Calculated properties

Al₃Bi₃InP (Pmm2, No. 25) | r2SCAN | mass density 5.910 g/cm^3 | average nearest-neighbor distance ⟨d_NN⟩ 2.608 angstrom | unit-cell edge length a 4.380 angstrom | b-axis lattice constant 8.843 angstrom | c-axis lattice parameter 6.194 angstrom
LaMoO₄ (I4₁/amd, No. 141) | HISS | magnetization M 0.2 μ_B/atom
BiSbTi₂Zr₂ (I4mm, No. 107) | SevenNet-0 (machine-learned potential) | isotropic shear modulus μ (Hill approximation) 24.14 GPa | Hill-averaged Young's modulus 67.57 GPa | stiffness matrix element C11 113.4 GPa | stiffness matrix element C12 105.6 GPa | stiffness matrix element C13 101.4 GPa | stiffness matrix element C33 200.2 GPa
Ge₆PbSe₃Te₄ (R3m, No. 160) | HSE06 | computed bandgap energy 0.7 eV
Eu₂H₆Zn (P3̄m1, No. 164) | r2SCAN | heat of formation -0.5 eV per atom
AgAlCuNi (Pmmm, No. 47), +3% biaxial strain in the (001) plane, other dimensions held | r2SCAN | average nearest-neighbor distance ⟨d_NN⟩ 2.660 angstrom | smallest first-neighbour distance of nickel 2.660 angstrom | maximum distance from Ni to its first-shell neighbors 2.775 angstrom
Se₂SnTe₂Zr (P2/m, No. 10) | HSE06+D3(BJ) | heat of formation -0.7 eV per atom
Ag2SiTe3 (Cc) | mBJ | hole effective mass m_h* harmonically averaged over directions 0.326 mₑ